## MgSiO3 (R3c), -2.4% uniaxial strain along [1-100]
PBE+D3(BJ) results
strain energy: 6.486 meV/atom
tension-positive uniaxial stress: -10.16 GPa